Computed values

According to r²SCAN, Mg replacing Ti in NbTiGe4 (space group C2) (1 in every 5 substituted) (remark: doubtful: it includes the strain energy of another functional's geometry) has a substitution energy of 1.78 eV.